Computed values

We ran PBE on ordered AlP$_{0.5}$As$_{0.5}$ in No. 115 (shear strain of +4.5% between the [100] and [001] directions) and found that its mean NN distance is 2.402 Å, its smallest first-neighbour distance of arsenic is 2.441 Å and its largest As–ligand distance in the first coordination shell is 2.486 Å.

When ordered Hf$_{0.5}$Ti$_{0.5}$O$_2$ in No. 4 (+3% uniaxial deformation along [001], cell otherwise fixed) is calculated with r2SCAN, the mean NN distance is 1.986 Å, the smallest first-neighbour distance of oxygen is 1.871 Å and the largest O–ligand distance in the first coordination shell is 2.276 Å.

When TlLuSSe in No. 160 is calculated with PBE, the mean NN distance is 2.875 Å.

We ran r2SCAN on PbSn$_2$Si in No. 160 (at the lattice parameters of Sn$_2$GeSi) and found that its mean NN distance is 2.566 Å and its mean bond length between the Pb site and its 4 nearest neighbours is 2.637 Å.

When a sheet of ordered Hf$_{0.5}$Ti$_{0.5}$Se$_2$ (uniaxially strained by +4% along a shortest lattice vector, transverse dimensions unchanged) is calculated with PBE, the mean NN distance is 2.611 Å, the out-of-plane distance between the outermost atoms is 3.102 Å, the smallest first-neighbour distance of hafnium is 2.663 Å and the largest Hf–ligand distance in the first coordination shell is 2.691 Å.

When Al4P3As in P-4m2 (+2.25% biaxial strain in the (001) plane, other dimensions held) is calculated with PBE, the mean NN distance is 2.437 Å, the smallest first-neighbour distance of arsenic is 2.490 Å and the largest As–ligand distance in the first coordination shell is 2.490 Å.

When CrCoAs in P4/nmm (+4.5% biaxial strain in the (001) plane, other dimensions held) is calculated with LDA, the mean NN distance is 2.383 Å, the smallest first-neighbour distance of arsenic is 2.369 Å and the largest As–ligand distance in the first coordination shell is 2.633 Å.

We ran PBEsol on Si$_5$C$_3$Ge$_2$ in No. 8 (+3.6% uniaxial deformation along [001], cell otherwise fixed) and found that its mean NN distance is 2.022 Å, its smallest first-neighbour distance of carbon is 1.863 Å and its largest C–ligand distance in the first coordination shell is 1.960 Å.